Simulation summary

Compound; Symmetry; Method; Result
RhPt3Sb8; No. 148; r²SCAN; formation energy -0.50 eV atom⁻¹
BaPd3As2; No. 12; r²SCAN; "unscreened Drude plasma frequency ħω_p 2.96 eV; lowest principal unscreened plasma frequency 2.30 eV; lowest plasmon energy ħω_pl 11.68 eV; Q_LSP (−ε′/ε″) at 633 nm 0.27; percentage of solar radiation absorbed by an opaque slab 44 %; daylight transmittance of a 10 nm film 40 %"
FePdTeO6; P42nm; r²SCAN+U shifted to the HSE06 gap; "threshold energy for direct absorption of 10 per micrometer 1.48 eV; ideal solar cell efficiency for a 0.5 μm thick absorber with direct absorption only 30.6 %"
La3Ge4Si2; C2/m; r²SCAN; "ε_2 at 0.5 eV excluding the intraband (Drude) term 46; ε_2 at 0.75 eV excluding the intraband (Drude) term 35; ε_2 at 1 eV excluding the intraband (Drude) term 37; ε_2 at 1.25 eV excluding the intraband (Drude) term 37; ε_2 at 1.5 eV excluding the intraband (Drude) term 32; ε_2 at 2 eV excluding the intraband (Drude) term 19"
C28H22Cl2CuN6O2S2; No. 2; r²SCAN+rVV10; ⟨q_Bader⟩(Cl) -0.64 e
NaNpO4; No. 65; r²SCAN; "m_e* (DOS) 23 m₀; effective density of states for electrons at T = 300 K 2.8e+21 cm^-3; gap to the next-higher conduction band 0.00 eV; effective mass (holes) 4.3 m₀; DOS effective mass m*_DOS (holes) 5.5 m₀; effective density of states for holes at T = 300 K 3.2e+20 cm^-3"
CaMn2C2; No. 139; r²SCAN; density of states at the Fermi energy 0.26 per eV per atom
La2RuIn; No. 63; r²SCAN; formation energy -0.43 eV atom⁻¹
YSc2Pt2In3; No. 38; r²SCAN; "nearest-neighbour bond length d(Sc–Pt) 2.81 Å; nearest-neighbour bond length d(Pt–In) 2.86 Å; nearest-neighbour bond length d(Y–Pt) 2.91 Å; distance between nearest indium atoms 3.01 Å"
Mn3Pd4Ge; No. 139; r²SCAN; "L* value 79; CIE 1976 a* coordinate 2; CIE b* -1; C* 2"
CsRhS2; No. 166; r²SCAN; "m_e* (DOS) 1.7 m₀; effective density of states for electrons at T = 300 K 5.5e+19 cm^-3; gap to the next-higher conduction band 0.76 eV; effective mass (holes) 1.2 m₀; DOS effective mass m*_DOS (holes) 4.7 m₀; effective density of states for holes at T = 300 K 2.5e+20 cm^-3"
TaNb2S6; No. 12; r²SCAN+rVV10; "modulus of elasticity in shear 26.0 GPa; Young's modulus (Y) 65.6 GPa; transverse contraction ratio 0.26; theoretical density 5.15 g/cm^3; bulk modulus 37.4 GPa; universal anisotropy factor A_U 8.7"